r2SCAN+D3(BJ) run on ZrSiP2I2 (space group Pm, No. 6), pressure: 0.5 GPa finished: calculated energy band gap = 0.21 eV
DFT (PBE) run on GeSc2Se2Te2 (space group Imm2), -3.6% uniaxial strain along [001] finished: cell length a = 5.725 Å, lattice parameter b = 5.809 Å, unit-cell parameter c = 10.94 Å, volumetric mass density = 5.253 g/cm3, average nearest-neighbor distance = 2.685 Å, shortest Se nearest-neighbour distance = 2.570 Å
DFT-LDA run on Sn2CO6 (space group C2, No. 5) finished: ΔE_f = -1.43 eV per atom
DFT (PBEsol) run on In2Ga3AsN4 (space group P1), +1.6% uniaxial strain along [001] finished: atomic volume = 14.8 A^3/atom